DFT results

crystal  symmetry  system  method  remark  result
anatase O2Ti  -  Mg atom occupying a Ti lattice site, charge 0, atom: Mg with 6 O at 1.94 to 2.51 Å, part of the defect  r2SCAN meta-GGA  metastable, as the same atoms form a lower defect  ground-state q_Bader(Mg) 1.69 e
a-HfO2 with an OH site density of 6.7 sites/nm²  -  1,2,4-triazole adsorbed, cell footprint 1.19 nm², gas pressure set to 10 Pa  transition-state theory on HSE06-D3(BJ)//r2SCAN+rVV10  not checked against measurements; one patch of a glass that a learned potential made  log10 θ_mol,eq (fractional, non-reactive) at 250 °C -0.1
the gas-phase dissociative ionization e⁻ + Ti(NEt2) → Ti + NEt2⁺ (rearranged) + 2 e⁻  -  -  r2SCAN-D4//ωB97X-D3(BJ)  not checked against measurements; a ground state's spin is unsure  thermodynamic threshold energy at 0 K 8.74 eV
gas-phase dissociative ionization e⁻ + InMe(OSiMe3) → InMe + OSiMe3⁺ (rearranged) + 2 e⁻  -  -  PBE0-D3(BJ)//ωB97X-D3(BJ)  not checked against measurements  thermodynamic threshold energy at 0 K 8.64 eV
hexagonal NTa  #187  unsupported (0001) film with a thickness of 1.01 nm, made, 7 atomic layers, Ta-terminated on both sides, T = 300 K, transport along [11-20]  RPBE on rescaled r2SCAN geometries  not checked against measurements; functionals differ widely on its moments  width-normalized ballistic conductance 8.62 G₀/nm; ballistic conductance per unit cross-sectional area 0.656 ×10¹⁵ S/m²; area-normalized ballistic conductance relative to bulk 15.9; conductivity relative to bulk at the same constant relaxation time 13.8
Ge  -  Ti on a lattice site, neutral charge state, defect density 1×10²⁰ cm⁻³  r2SCAN + T-matrix and Boltzmann transport  this method missed its lab check  κL (300 K, defect mass perturbation only) 58.1 W m-1 K-1; lattice thermal conductivity κL at room temperature including only the force-constant perturbation of the defect 34.5 W m-1 K-1
gas-phase proton-transfer reaction SiH2Cl2 + (CH3)3CNH2 → SiHCl2NHC(CH3)3 + H2  -  -  PW6B95-D3(BJ)//ωB97X-D3(BJ)  -  enthalpy of reaction at 298 K -67.6 kJ mol⁻¹
non-crystalline In–Ga–Zn oxide with [In]:[Ga]:[Zn] = 2:1:1  -  In atom (bonded to 5 O; 3.73 Å from the defect) at an O vacancy (charge 0; the missing O was bonded to 1 In and 2 Ga; nearest metals Ga at 1.6 Å, Ga at 1.6 Å, In at 2.1 Å, Zn at 3.2 Å and In at 3.2 Å)  r2SCAN meta-GGA  not checked against measurements; a learned potential made the glass; with the core hole its sign may differ  initial-state ΔBE(In 1s) vs. the In mean in the defect-free film 0.10 eV; In 1s binding energy shift in the initial-state approximation, relative to the same atom without the defect -0.13 eV
amorphous In-Zn oxide (In:Zn = 2:1)  -  O atom (bonded to 2 In and 2 Zn at 2.05 to 2.19 Å), defect-free, quenched sample 2  r2SCAN with semicore states  such values missed their lab check; a learned potential made the glass  NQCC C_Q for ¹⁷O -3.59 MHz
the gas-phase dissociative ionization e⁻ + GaH(OH2) → GaH⁺ + H2O + 2 e⁻  -  -  PBE0-D3(BJ)//ωB97X-D3(BJ)  not checked against measurements  thermodynamic threshold energy at 0 K 8.63 eV
amorphous InGaZnO4  -  Ga atom (bonded to 4 O; 3.69 Å from the defect) at an O vacancy (charge 0; the missing O was bonded to 1 In and 3 Zn; nearest metals Zn at 1.7 Å, Zn at 1.9 Å, In at 2.0 Å, Zn at 2.5 Å and Ga at 3.5 Å)  HSE06 on r2SCAN geometries  such values missed their lab check; a learned potential made the glass; it may ionize in a larger cell  ⁷¹Ga NMR quadrupolar coupling parameter C_Q 18.6 MHz
an α-In2Se3-type monolayer of In2S3  -  at -4% biaxial strain, in a form that is polar, but stacked as AbBaC, on the polar form's lattice  DFT-LDA  not checked against measurements  energy difference ΔE with respect to the polar phase 14.30 meV per 5-atom cell
gaseous RhF(OH)⁺  -  triplet, cation of: fluoro(hydroxo)rhodium  B2GP-PLYP-D3(BJ)//ωB97X-D3(BJ)  -  electronic energy of the quintet relative to the triplet 0.21 eV
hydroxylated α-cristobalite SiO2(101) surface with a single-silanol density of 4.9 OH/nm²  -  etch step (*O)3Si(OH) + H2O(g) + H2O(g) → (*O)2Si(OH)2 + *OH + H2O(g) (H2O breaking the Si-O back bond, with a second H2O as the proton's relay), surface unit cell of 1.63 nm²  r2SCAN+rVV10  -  lower bound on ν‡, the imaginary frequency at the saddle point 398 cm⁻¹
NH2/NH-terminated a-Si3N4 (4.3 and 4.3 groups/nm², respectively) following N–H* + MoF6(g) → N–MoF5* + HF(g)  -  H2 adsorbed, 1.16 nm² surface unit cell  transition-state theory on optB88-vdW//r2SCAN+rVV10  not checked against measurements; one patch of a glass that a learned potential made; the precursor's own reaction is doubtful; the slab has a lower form  kB T² d ln k_des/dT for molecular desorption at 250 °C 0.02 eV; log10 of the molecular desorption rate constant in s⁻¹ at 150 °C 12.3; log10 of the molecular desorption rate constant in s⁻¹ at 250 °C 12.4; log10 of the molecular desorption rate constant in s⁻¹ at 350 °C 12.4; log10 of the molecular desorption rate constant in s⁻¹ at 450 °C 12.4
the gas-phase dissociation MnCl(CO)5 → Mn(CO)5 + Cl  -  -  B2GP-PLYP-D3(BJ)//ωB97X-D3(BJ)  not checked against measurements  BDE at 0 K 2.48 eV